With HSE06 (partly with r2SCAN force constants) + T-matrix and Boltzmann transport, we obtain for a sulfur dopant on a carbon site in 4H-silicon carbide (space group #186) (polytype 4H, site C_h, q = +2, N_def = 1E20 cm^-3, carrier scattering excluded, direction-averaged) (remark: the same calculation in r2SCAN missed its lab check on dopants that give free carriers) a lattice thermal conductivity at 300 K (with only the defect's mass change) of 372 W/(m K).